r2SCAN meta-GGA run on FeZr₆Ge₂ in P6̄2m, hexagonal finished: mean spins with what they induce (Fe) = 2.87 μB